Computed values

crystal	case	method	remark	result
aqueous-phase B–O bond scission by H2O, assisted by NH3, in the BF2–OSi(OH)3 cluster model of borosilicate glass	3 further explicit waters, etchant at 1 mol/L, associative path	LC-ωPBE-D3(BJ)/SMD//B3LYP-D4	this method missed its lab check; no saddle was found, so a constrained structure stands in for it	free energy of the third transition state (B-O bond breaking) with respect to the isolated reactants at 25 °C 5.5 kJ mol⁻¹
HF attack on a Si(GeH3)(OH)2-GeH3 cluster representing SiGe with Si–Ge bond rupture in aqueous medium	2 further explicit waters, etchant at 1 mol/L, associative path	ωB97M-V/C-PCM//B3LYP-D4	this method missed its lab check; in ωB97M-V/SMD it lies below a neighboring minimum, so is no barrier from that side	TS3 Gibbs energy vs. free reactants (2 H transfers, 25 °C) 55.4 kJ mol⁻¹
aqueous cleavage of the Si-H bond of Si-H at a corner of a ten-atom cage cut from silicon and capped with H, as on a (111) face (a cluster model of silicon) by water (helped by NH3)	3 further explicit waters, etchant at 1 mol/L, associative path	PBE0-D3(BJ)/SMD//B3LYP-D4	this method missed its lab check; in ωB97M-V/SMD it lies below a neighboring minimum, so is no barrier from that side	Gibbs free energy change at 25 °C from the isolated reactants to the third transition state (transfer of hydrogen) 84.5 kJ mol⁻¹
HF attack on a Si(OSiH3)F2-OSiH3 cluster representing SiO2 with Si–O bond rupture in aqueous medium	2 further explicit waters, etchant at 1 mol/L, associative path	ωB97M-V/C-PCM//B3LYP-D4	this method missed its lab check	free energy of the third transition state (Si-O bond breaking) with respect to the isolated reactants at 25 °C 45.3 kJ mol⁻¹; Gibbs energy ΔG of the post-reactive complex relative to the reactants at infinite separation (25 °C) 35.4 kJ mol⁻¹
Si–O bond cleavage by HF in the low-k organosilicate cluster model Si(CH3)(OH)2-OSiH3 in aqueous solution	2 further explicit waters, etchant at 1 mol/L, associative path	ωB97M-V/C-PCM//B3LYP-D4	this method missed its lab check; in ωB97M-V/SMD it lies below a neighboring minimum, so is no barrier from that side	free energy of the third transition state (Si-O bond breaking) with respect to the isolated reactants at 25 °C 45.0 kJ mol⁻¹
the aqueous cleavage of the Hf-O bond of HfF3-OHf(OH)3 (a cluster model of HfO2) by H2O2 (keeping its O-O bond)	3 further explicit waters, etchant at 1 mol/L, a path on which the metal first binds the new group	PBE0-D3(BJ)/SMD//B3LYP-D4	this method missed its lab check; in ωB97M-V/SMD it lies below a neighboring minimum, so is no barrier from that side; includes the metal's uptake of water; the metal may hold too few waters; forms with a further bridge, which can be much lower, were left out	Gibbs free energy change at 25 °C from the isolated reactants to the third transition state (transfer of hydrogen) -108.1 kJ mol⁻¹
aqueous-phase attack of the OH⁻ ion that cleaves the Si–N bond of Si(OH)3-NHSiH3 (a cluster representing silicon nitride)	6 further explicit waters, etchant at 1 mol/L, associative path	ωB97M-V/SMD//B3LYP-D4	this method missed its lab check; in ωB97M-V/SMD it lies below a neighboring minimum, so is no barrier from that side	free energy of the third transition state (Si-N bond breaking) with respect to the isolated reactants at 25 °C 9.9 kJ mol⁻¹
HF attack on a Ga(OH)2(H2O)-AsH2 cluster representing GaAs with Ga–As bond rupture in aqueous medium	6 further explicit waters, etchant at 1 mol/L, a path on which the metal first binds the new group	r²SCAN-D4/SMD//B3LYP-D4	this method missed its lab check; in ωB97M-V/SMD it lies below a neighboring minimum, so is no barrier from that side; includes the metal's uptake of water; the metal may hold too few waters	free energy of the third transition state (Ga-As bond breaking) with respect to the isolated reactants at 25 °C -6.9 kJ mol⁻¹